With HSE06, we obtain for B substituting for C (site 2 of 2) in Ti4AgC3 (P63/mmc) (16.7% B) a D(E) averaged from about 0.4 eV below to about 0.4 eV above E$_F$ of 0.385 states/eV per atom.
With r2SCAN+D4, we obtain for a neutral cadmium vacancy in sodalite-type Al$_6$Cd$_4$O$_{12}$S (calculated in a cell of 46 atoms) a total spin magnetic moment of the cell of 2 Bohr magnetons and a largest atomic spin magnetic moment of 0.668 Bohr magnetons.